{"formula": "marcasite-type RuTe2", "sg": "Pnnm", "case": "carriers: electrons", "xc": "PBEsol, with the gap widened to HSE06's", "ion-clamped dielectric constant (E_g increased to the HSE06 value)": 16.4, "static dielectric constant ε_0 with a scissor correction to the HSE06 gap": 24.4}
{"formula": "Cu4BeZn3", "sg": "P4/mmm", "xc": "DFT (r2SCAN)", "E_form [eV atom⁻¹]": -0.11}
{"formula": "orthorhombic Ta3W4B2", "sg": "Cmmm, no. 65", "case": "(061)-oriented surface", "xc": "DFT (r2SCAN)", "surface energy σ [J/m^2]": 3.70}
{"formula": "rhombohedral Zr7MnCo12ZnInSn6", "sg": "R3m, no. 160", "xc": "DFT (r2SCAN)", "max. atomic moment [Bohr magnetons]": 3.49, "net magnetization [T]": 0.06, "abs((N_↑ − N_↓)/(N_↑ + N_↓)) at E_F [%]": 3, "energy gain of the FM state over the most stable alternative spin configuration [meV per magnetic atom]": -25}
{"formula": "monoclinic Cd2Ge2AsP3", "sg": "C2, no. 5", "case": "(11-1)-oriented surface", "xc": "DFT (r2SCAN)", "surface energy σ [J/m^2]": 0.68}
{"formula": "orthorhombic Ti2NbGeC", "sg": "Cmcm, no. 63", "xc": "DFT (PBEsol)", "E_form [eV atom⁻¹]": -0.79}
{"formula": "monoclinic PbSn2GeTe4", "sg": "Cm, no. 8", "case": "(100)-oriented surface", "xc": "r²SCAN+rVV10", "surface energy σ [J/m^2]": 0.38}
{"formula": "rhombohedral ZrWRe2N6", "sg": "R3, no. 146", "xc": "DFT (r2SCAN)", "E_form [eV atom⁻¹]": -0.45}